DFT results

Al(OH)F<sub>2</sub>·H<sub>2</sub>O in No. 2 by r2SCAN+rVV10 => net spin moment 0.00 μB per atom
Cs2HgCdCl6 in Fm-3m by r2SCAN+rVV10 => ρ<sub>calc</sub> 4.54 g/cm³, cohesive energy 2.83 eV atom⁻¹